Calculated properties

transition-state theory on HSE06-D3(BJ)//r2SCAN+rVV10 run on m-ZrO2(-111) hydroxylated with 4.5 bridging OH nm⁻², reaction [C5H7O2]* + MoO2Cl2 → Cl* + [C5H7O2]MoO2Cl* at a full inhibitor layer of acetylacetone (enol) (bound by Hacac + OH* → C5H7O2* + H2O; 3.0 per nm²), less one molecule per cell,, at a gas pressure of 10 Pa, in a 1.33 nm² simulation cell (remark: not checked against measurements; the product can fall back, so it assumes a further step that takes 1 s; the reference layer relaxed to a lower form; with estimated vibrations) finished: log10 of net reaction events per site per second at 250 °C, disregarding competing reactions = -8.7, log10 of net reaction events per site per second at 400 °C, disregarding competing reactions = -9.3, log10 of net reaction events per site per second at 550 °C, disregarding competing reactions = -10.3
transition-state theory on rev-vdW-DF2//r2SCAN+rVV10 run on amorphous Al2O3 surface bearing 7.2 OH groups per nm², reaction O-[C3H9Si]* + Mo(NtBu)2(NMe2)2 → O-Mo(NtBu)2(NMe2)* + [C3H9Si]NMe2 (Mo(NtBu)2(NMe2)2 = bis(tert-butylimido)bis(dimethylamido)molybdenum) at a full inhibitor layer of (dimethylamino)trimethylsilane (bound by SiMe3(NMe2) + H* → SiC3H9* + C2H7N; 2.7 per nm²), at a gas pressure of 10 Pa, in a 1.11 nm² simulation cell (remark: not checked against measurements; crowded by its periodic images; one patch of a glass that a learned potential made; the slab has a lower form; with estimated vibrations) finished: log10 of net reaction events per site per second at 150 °C, disregarding competing reactions = -25.2, log10 of net reaction events per site per second at 250 °C, disregarding competing reactions = -21.4, log10 of net reaction events per site per second at 350 °C, disregarding competing reactions = -18.9
transition-state theory on ωB97M-V//r2SCAN+rVV10 run on amorphous SiO2 surface bearing 4.1 OH groups per nm², reaction [C4H9O3P]H* + HfCp(NMe2)3 → [C4H9O3P]Hf(C5H5)(NMe2)2* + HNMe2 (HfCp(NMe2)3 = (cyclopentadienyl)tris(dimethylamido)hafnium) at a full inhibitor layer of butylphosphonic acid (bound by BuPO3H2 + OH* → PC4H10O3* + H2O; 3.4 per nm²), less one molecule per cell,, at a gas pressure of 10 Pa, in a 1.45 nm² simulation cell (remark: not checked against measurements; an upper limit; one patch of a glass that a learned potential made; the slab has a lower form; with estimated vibrations) finished: log10 of net reaction events per site per second at 150 °C, disregarding competing reactions = 4.1, log10 of net reaction events per site per second at 250 °C, disregarding competing reactions = 4.1, log10 of net reaction events per site per second at 350 °C, disregarding competing reactions = 4.0
transition-state theory on optB88-vdW//r2SCAN+rVV10 run on amorphous HfO2 surface bearing 6.7 OH groups per nm², reaction O-H* + Hf(MeCp)2Me(OMe) → O-Hf(MeCp)2Me* + MeOH (Hf(MeCp)2Me(OMe) = methoxo(methyl)bis(methylcyclopentadienyl)hafnium) at a full inhibitor layer of trimethoxy(propyl)silane (bound by Si(nPr)(OMe)3 + H* → SiC5H13O2* + CH4O; 2.5 per nm²), less one molecule per cell,, at a gas pressure of 10 Pa, in a 1.19 nm² simulation cell (remark: not checked against measurements; from a constrained structure, not a true saddle; one patch of a glass that a learned potential made; the products lie above the transition state; the separated products may be too high; with estimated vibrations) finished: log10 of net reaction events per site per second at 150 °C, disregarding competing reactions = -9.4, log10 of net reaction events per site per second at 250 °C, disregarding competing reactions = -7.9, log10 of net reaction events per site per second at 350 °C, disregarding competing reactions = -7.3
transition-state theory on ωB97M-V//r2SCAN+rVV10 run on amorphous InGaZnO4 surface bearing 6.9 OH groups per nm², reaction BuSH → SBu* + H* (by S-H scission; BuSH = butanethiol), at a gas pressure of 10 Pa, in a 1.16 nm² simulation cell (remark: r2SCAN+rVV10 missed its lab check on sticking probabilities; a lower path may exist; one patch of a glass that a learned potential made; the product can fall back, so it assumes a further step that takes 1 s; the slab has a lower form; with estimated vibrations) finished: log10 of net reaction events per site per second at 150 °C, disregarding competing reactions = 2.3, log10 of net reaction events per site per second at 250 °C, disregarding competing reactions = 1.7, log10 of net reaction events per site per second at 350 °C, disregarding competing reactions = 0.3, log10 of net reaction events per site per second at 450 °C, disregarding competing reactions = -1.6
transition-state theory on rev-vdW-DF2//r2SCAN+rVV10 run on bare Mo(110) surface, reaction C4H9S* + H2O → BuSH + OH* at a full inhibitor layer of butanethiol (bound by BuSH → C4H9S* + ½ H2; 5.9 per nm²), at a gas pressure of 10 Pa, in a 1.54 nm² simulation cell (remark: r2SCAN+rVV10 missed its lab check on layers' densities and losses; a higher saddle may lie on the way; the loss may only thin the layer) finished: log10 of net reaction events per site per second at 150 °C, disregarding competing reactions = -10.4, log10 of net reaction events per site per second at 250 °C, disregarding competing reactions = -7.1, log10 of net reaction events per site per second at 350 °C, disregarding competing reactions = -4.9, log10 of net reaction events per site per second at 450 °C, disregarding competing reactions = -3.4
transition-state theory on rev-vdW-DF2//r2SCAN+rVV10 run on F/NH-terminated amorphous Si3N4 (4.3 F nm⁻², 4.3 NH nm⁻²), reaction RuO4 → RuO3* + O* (with further changes of bonds, opening one of the surface's Si-N bonds), at a gas pressure of 10 Pa, in a 1.16 nm² simulation cell (remark: this method missed its lab check on sticking probabilities; a higher saddle may lie on the way; an unconfirmed saddle; an upper limit; its edge-sharing tetrahedra may be unusually reactive; one patch of a glass that a learned potential made; other bonds change too; the slab has a lower form; with estimated vibrations) finished: log10 of net reaction events per site per second at 150 °C, disregarding competing reactions = -7.3, log10 of net reaction events per site per second at 250 °C, disregarding competing reactions = -6.0, log10 of net reaction events per site per second at 350 °C, disregarding competing reactions = -5.7, log10 of net reaction events per site per second at 450 °C, disregarding competing reactions = -6.6
transition-state theory on optB88-vdW//r2SCAN+rVV10 run on Cu2O(100) with 5.6 bridging OH per nm² (a model of copper's native oxide), reaction O-H* + Ru(acac)2(CO)2 → O-Ru(acac)(CO)2* + Hacac (Ru(acac)2(CO)2 = bis(acetylacetonato)dicarbonylruthenium), 1.43 nm² cell, gas at 10 Pa (remark: r2SCAN+rVV10 missed its lab check on sticking probabilities; a higher saddle may lie on the way; an unconfirmed saddle; from a constrained structure, not a true saddle) finished: log10 of net reaction events per site per second at 150 °C, disregarding competing reactions = -4.7, log10 of net reaction events per site per second at 250 °C, disregarding competing reactions = -4.5, log10 of net reaction events per site per second at 350 °C, disregarding competing reactions = -4.4, log10 of net reaction events per site per second at 450 °C, disregarding competing reactions = -4.3
transition-state theory on optB88-vdW//r2SCAN+rVV10 run on amorphous TiO2 with 4.1 OH per nm², reaction MoCl5 → MoCl4* + Cl* at a full inhibitor layer of butanethiol (bound by BuSH + OH* → C4H9S* + H2O; 2.7 per nm²), less one molecule per cell,, 1.46 nm² cell, gas at 10 Pa (remark: not checked against measurements; from a constrained structure, not a true saddle; one patch of a glass that a learned potential made; the product can fall back, so it assumes a further step that takes 1 s; the top may be a constrained point on the way into the layer; with estimated vibrations) finished: log10 of net reaction events per site per second at 250 °C, disregarding competing reactions = -2.9, log10 of net reaction events per site per second at 400 °C, disregarding competing reactions = -3.7, log10 of net reaction events per site per second at 550 °C, disregarding competing reactions = -5.6
transition-state theory on rev-vdW-DF2//r2SCAN+rVV10 run on bare W(110) surface, reaction MoOCl4 → MoOCl3* + Cl* at a full inhibitor layer of butanethiol (bound by BuSH → C4H9* + S* + ½ H2; 2.7 per nm²), at a gas pressure of 10 Pa, in a 1.48 nm² simulation cell (remark: not checked against measurements; an unconfirmed saddle; the inhibitors move aside, over an unknown barrier; with estimated vibrations) finished: log10 of net reaction events per site per second at 250 °C, disregarding competing reactions = 4.2, log10 of net reaction events per site per second at 400 °C, disregarding competing reactions = 4.1, log10 of net reaction events per site per second at 550 °C, disregarding competing reactions = 2.5
transition-state theory on optB88-vdW//r2SCAN+rVV10 run on bare Cu(111) surface, reaction Hf(OtBu)4 → Hf(OtBu)3* + OtBu* (Hf(OtBu)4 = tetrakis(tert-butoxo)hafnium) at a full inhibitor layer of ethanol (bound by EtOH → C2H5O* + ½ H2; 4.7 per nm²), at a gas pressure of 10 Pa, in a 1.48 nm² simulation cell (remark: not checked against measurements; the inhibitors move aside, over an unknown barrier; the product can fall back, so it assumes a further step that takes 1 s; with estimated vibrations) finished: log10 of net reaction events per site per second at 150 °C, disregarding competing reactions = -38.8, log10 of net reaction events per site per second at 250 °C, disregarding competing reactions = -34.4, log10 of net reaction events per site per second at 350 °C, disregarding competing reactions = -31.4
transition-state theory on r2SCAN+rVV10 run on amorphous Ta2O5 with 4.7 OH per nm², reaction C2H5O* → C2H4 + O* + H* at a full inhibitor layer of ethanol (bound by EtOH + OH* → C2H5O* + H2O; 4.7 per nm²), 1.27 nm² cell (remark: this method missed its lab check on layers' densities and losses; one patch of a glass that a learned potential made; the loss may only thin the layer; the slab has a lower form) finished: log10 of net reaction events per site per second at 150 °C, disregarding competing reactions = -9.9, log10 of net reaction events per site per second at 250 °C, disregarding competing reactions = -5.6, log10 of net reaction events per site per second at 350 °C, disregarding competing reactions = -2.7, log10 of net reaction events per site per second at 450 °C, disregarding competing reactions = -0.5